DFT results

Calculations on Cr on Ga's site at the As core of the 30° Shockley partial in GaAs in F-43m (Burgers vector 1/6⟨112⟩, line along ⟨110⟩, glide plane (111), core structure: glide set, with its core atoms paired along the line, one defect per 16.0 Å of line) with HSE06 on r2SCAN geometries (remark: not checked against measurements) yield a stable q (core site, EF − EV = Eg/2) of -1 e, an equilibrium charge state q in the bulk for EF = E_VBM + Eg/2 of -1 e, a bulk defect level (+1/0) above Ev of 0.09 eV and a bulk defect level (0/-1) above Ev of 0.62 eV.

With HSE06 on r2SCAN geometries, we obtain for substitutional P on the Si site at the C core of the basal 30° Shockley partial dislocation in silicon carbide in P6_3mc (4H polytype, Burgers vector 1/3⟨1-100⟩, line along ⟨11-20⟩, glide plane (0001), core structure: glide set, with its core atoms paired along the line, one defect per 12.3 Å of line) (remark: not checked against measurements) a stable q (core site, EF − EV = Eg/2) of 1 e, an equilibrium charge state q in the bulk for EF = E_VBM + Eg/2 of 1 e, an ε(+1/0) − E_VBM,bulk at the core of 1.82 eV and an ε(0/-1) − E_VBM,bulk at the core of 1.87 eV.

With HSE06 on r2SCAN geometries, we obtain for an extra Sr atom in fluorosilicate glass (SiOF) with 7% F (Fermi level at mid-gap) (remark: not checked against measurements; the glass is a bond-switching model) a ground-state charge state of 2 e.

With PBEsol on r2SCAN geometries, we obtain for an extra K atom in organosilicate glass (SiCOH) with CH2 as a quarter of its bridges (Fermi level at mid-gap) (remark: not checked against measurements; the glass is a bond-switching model) a ground-state charge state of 1 e.

With r2SCAN, we obtain for interstitial Ge in amorphous SiO2 (midgap Fermi level) (remark: not checked against measurements; a learned potential made the glass; no lower charge was tried) a ground-state charge state of 0.00 e.

Calculations on interstitial Al in amorphous CaMgSi2O6 (midgap Fermi level) with PBEsol on r2SCAN geometries (remark: not checked against measurements; a learned potential made the glass) yield a ground-state charge state of 3 e.

Calculations on an extra Ca atom in amorphous SiOₓ with x = 1.5 (Fermi level at mid-gap) with PBEsol on r2SCAN geometries (remark: not checked against measurements; the glass is a bond-switching model) yield a ground-state charge state of 1 e.

With HSE06 on r2SCAN geometries, we obtain for an extra Ga atom in amorphous sp²-bonded BN (midgap Fermi level) (remark: not checked against measurements; the glass is a bond-switching model) a ground-state charge state of 1 e.

With HSE06 on r2SCAN geometries, we obtain for interstitial Na in amorphous GeO2 (midgap Fermi level) (remark: not checked against measurements; a learned potential made the glass) a ground-state charge state of 1 e.

With HSE06 on r2SCAN geometries, we obtain for Pt substituting for Si at the Lomer dislocation in silicon in Fd-3m (Burgers vector 1/2⟨110⟩, line along ⟨110⟩, glide plane (001), core structure: 5/7 ring, one defect per 15.4 Å of line) (remark: not checked against measurements; the crystal between the cell's cores is strongly sheared) a stable q (core site, EF − EV = Eg/2) of 0.00 e, an equilibrium charge state q in the bulk for EF = E_VBM + Eg/2 of 0.00 e, a bulk defect level (+2/+1) above Ev of 0.07 eV, a bulk defect level (+1/0) above Ev of 0.35 eV and a bulk defect level (0/-1) above Ev of 0.88 eV.

With PBEsol on r2SCAN geometries, we obtain for an extra Al atom in organosilicate glass (SiCOH) with one methyl group to three Si (midgap Fermi level) (remark: not checked against measurements; the glass is a bond-switching model) a ground-state charge state of 1 e.

With PBEsol on r2SCAN geometries, we obtain for interstitial Ir in amorphous HfO2 (midgap Fermi level) (remark: not checked against measurements; a learned potential made the glass) a ground-state charge state of 1 e.

With DD-PBE0 on r2SCAN geometries, we obtain for an interstitial Sn atom in fluorinated silicate glass (SiOF) containing 7% F (midgap Fermi level) (remark: not checked against measurements; the glass is a bond-switching model) a ground-state charge state of 1 e.

Calculations on substitutional Ga on the Al site at a pure-screw threading dislocation (b = c) in aluminum nitride in P6_3mc (pure screw, b = [0001] along its own line, minimum-energy core found, single defect in a cell 10.0 Å long along the line) with HSE06 on r2SCAN geometries (remark: not checked against measurements) yield a stable q (core site, EF − EV = Eg/2) of 0.00 e, an equilibrium charge state q in the bulk for EF = E_VBM + Eg/2 of 0.00 e and an ε(0/-2) − E_VBM,bulk at the core of 3.70 eV.

Calculations on interstitial Na in amorphous ZnSnO3 (midgap Fermi level) with r2SCAN (remark: not checked against measurements; a learned potential made the glass) yield a ground-state charge state of 1 e.

With r2SCAN, we obtain for an extra Li atom in densified amorphous SiO2 (Fermi level at mid-gap) (remark: not checked against measurements; the glass is a bond-switching model) a ground-state charge state of 1 e.

With r2SCAN+rVV10 on r2SCAN geometries, we obtain for interstitial Mo in amorphous Nb2O5 (midgap Fermi level) (remark: not checked against measurements; a learned potential made the glass) a ground-state charge state of 6 e.

With DD-PBE0 on r2SCAN geometries, we obtain for interstitial Mo in amorphous SiO2 (midgap Fermi level) (remark: not checked against measurements; a learned potential made the glass) a ground-state charge state of 2 e.

With PBEsol on r2SCAN geometries, we obtain for an extra Zn atom in amorphous MgAl2O4 (Fermi level at mid-gap) (remark: not checked against measurements; a learned potential made the glass) a ground-state charge state of 2 e.

Calculations on interstitial K in amorphous Al2SiO5 (midgap Fermi level) with HSE06 on r2SCAN geometries (remark: not checked against measurements; a learned potential made the glass) yield a ground-state charge state of 1 e.

With DD-PBE0 on r2SCAN geometries, we obtain for an additional Cu atom in organosilicate glass (SiCOH) with a 25% fraction of CH2 bridging groups (midgap Fermi level) (remark: not checked against measurements; the glass is a bond-switching model) a ground-state charge state of 1 e.

With r2SCAN, we obtain for an extra Li atom in porous OSG (SiCOH) with CH3:Si = 2:3 (midgap Fermi level) (remark: not checked against measurements; the glass is a bond-switching model) a ground-state charge state of 1 e.

Calculations on interstitial K in amorphous La2O3 (midgap Fermi level) with DD-PBE0 on r2SCAN geometries (remark: not checked against measurements; a learned potential made the glass) yield a ground-state charge state of 1 e.

Calculations on Co dissolved interstitially in a-SiCN:H with 39% H (midgap Fermi level) with DD-PBE0 on r2SCAN geometries (remark: not checked against measurements; the glass is a bond-switching model) yield a ground-state charge state of 1 e.

Calculations on an extra K atom in amorphous SiOCN with 11% H (Fermi level at mid-gap) with HSE06 on r2SCAN geometries (remark: not checked against measurements; the glass is a bond-switching model) yield a ground-state charge state of 1 e.

Calculations on interstitial Na in amorphous Ta3N5 (midgap Fermi level) with HSE06 on r2SCAN geometries (remark: not checked against measurements; a learned potential made the glass) yield a ground-state charge state of 1 e.

Calculations on interstitial Be in amorphous InGaZnO4 (midgap Fermi level) with DD-PBE0 on r2SCAN geometries (remark: not checked against measurements; a learned potential made the glass) yield a ground-state charge state of 2 e.

Calculations on interstitial Sn in amorphous Si3N4 (midgap Fermi level) with DD-PBE0 on r2SCAN geometries (remark: not checked against measurements; a learned potential made the glass; no lower charge was tried; the guest binds to a flaw of the glass in some cells) yield a ground-state charge state of 0.00 e.

With PBEsol on r2SCAN geometries, we obtain for interstitial Be in amorphous SiO2 (midgap Fermi level) (remark: not checked against measurements; a learned potential made the glass; no lower charge was tried) a ground-state charge state of 0.00 e.

With HSE06 on r2SCAN geometries, we obtain for an extra Mg atom in amorphous sp²-bonded BN (midgap Fermi level) (remark: not checked against measurements; the glass is a bond-switching model; no lower charge was tried) a ground-state charge state of 0.00 e.

With DD-PBE0 on r2SCAN geometries, we obtain for Sn dissolved interstitially in a-SiCN:H with 39% H (midgap Fermi level) (remark: not checked against measurements; the glass is a bond-switching model; no lower charge was tried) a ground-state charge state of 0.00 e.

With DD-PBE0 on r2SCAN geometries, we obtain for an interstitial La in organosilicate glass (SiCOH) with a methyl-to-Si ratio of 1 (midgap Fermi level) (remark: not checked against measurements; the glass is a bond-switching model; a higher charge may be more stable) a ground-state charge state of 1 e.